Formula  Case  Theory  Remark  G_rel (TS4, Si-O formation, 25 °C, zero at separated reactants) [kJ mol⁻¹]  Free energy ΔG of the fourth reaction intermediate referenced to infinitely separated reactants (adduct, 25 °C) [kJ mol⁻¹]  Free-energy difference at 25 °C (fifth intermediate, an adduct, minus separated reactants) [kJ mol⁻¹]  Gibbs energy of the sixth transition state relative to the separated reactants (H transfer, 25 °C) [kJ/mol]  INT6 adduct free energy at 25 °C referenced to infinitely separated reactants [kJ mol⁻¹]  Gibbs energy of the seventh transition state relative to the separated reactants (Si-N breaks, 25 °C) [kJ/mol]
H3PO4-assisted hydrolysis of the Si–N bond in the SiCN cluster model Si(NH2)3-NHSi(CH3)3 in aqueous solution  3 additional explicit water molecules, 1 M etchant, associative mechanism  PBE0-D3(BJ)/SMD//B3LYP-D4  this method missed its lab check  -27.3  -60.0  -76.8  -75.6  -99.5  -46.7